{"formula": "galena (PbS)", "sg": "Fm-3m", "case": "neutral S-on-Pb antisite, 32-atom cell", "xc": "r²SCAN", "net magnetic moment of the simulation cell (spin only) [Bohr magnetons]": 2, "maximum local spin moment [Bohr magnetons]": 0.463}
{"formula": "cubic F8Li6Mg", "sg": "Fm-3m", "case": "neutral F vacancy (5-fold site), 30-atom cell", "xc": "r²SCAN+rVV10", "net magnetic moment of the simulation cell (spin only) [Bohr magnetons]": 1, "maximum local spin moment [Bohr magnetons]": 0.067}
{"formula": "rhombohedral C", "sg": "R-3m", "case": "neutral native C interstitial, 36-atom cell", "xc": "rev-vdW-DF2", "remark": "doubtful: the moment doesn't fit the electron count, so bands are partly filled on this k-mesh", "net magnetic moment of the simulation cell (spin only) [Bohr magnetons]": 1.456, "maximum local spin moment [Bohr magnetons]": 0.507}
{"formula": "LaY2AlO6", "sg": "R3", "case": "N substituting for O (next to 1 Al, 1 La and 2 Y), 16.7% N", "xc": "WC", "net magnetic moment of the simulation cell (spin only) [Bohr magnetons]": 1, "maximum local spin moment [Bohr magnetons]": 0.256}